formula  space group  system  functional  remark  result
Ti2SiMoC4  P3m1  Pb substituting for Si (site 1 of 2), 1 in 6  MACE-MPA-0 (machine-learned potential)  -  ΔE_sub 2.54 eV
AlSiTe  R-3m  ultrathin sheet, 1-layer-thick film  rVV10  -  conduction band minimum below the vacuum level 3.53 eV
Ca2LuSbO6  R-3  (11-20) surface, film thickness 5.7 Å  optPBE-vdW  doubtful: it includes the strain energy of another functional's geometry  surface energy per unit area 1.25 J/m²
strontium orthostannate (Sr2SnO4)  Cmce  scandium-for-tin substitution (Sc_Sn), 16.7% Sc-doped  PBEsol  -  net spin magnetization integrated over the cell 1 μB; largest single-site spin moment (m_max) 0.180 μB
RhPd5  Cmmm  (010) surface, 5.8 Å film  WC  -  mean density of states in a window of roughly ±0.2 eV centred on E_F 2.241 states/eV per atom
Sr3MgIn  Cmcm  (001) surface, film thickness 11.5 Å  PBEsol  -  mean density of states in a window of roughly ±0.2 eV centred on E_F 0.764 states/eV per atom
Zr2S3  R-3  neutral zirconium monovacancy (V_Zr) (site 1 of 3), 40-site supercell, μ_Zr at the Zr-rich limit  HSE06  doubtful: it includes the strain energy of another functional's geometry  formation energy E_f 2.00 eV
ordered ScP0.25As0.25Sb0.5  Imma  -  PET-OMat-S (machine-learned potential)  -  bulk modulus B_0 76 GPa
U2N2Te  P-3m1  -  PBEsol  -  unit-cell edge length a 3.831 Å; unit-cell edge length c 7.201 Å
CoPd  P-6m2  (11-20) surface, film thickness 6.6 Å  r²SCAN  -  net spin moment 1.17 μB/atom
CaGa2Ge  P4/mmm  -  r²SCAN  -  unit-cell edge length a 4.242 Å; unit-cell edge length c 4.456 Å; crystallographic density D_x 5.223 g/cm³; mean nearest-neighbor separation 2.999 Å; Ge–neighbour distance averaged over the 12 closest atoms 3.050 Å
ordered Cd0.6Zn0.4Se0.4Te0.6  Cm  indium-for-cadmium substitution (In_Cd) (next to 4 Se), 1 of 9 replaced  HSE06  doubtful: it includes the strain energy of another functional's geometry  ΔE_sub 1.21 eV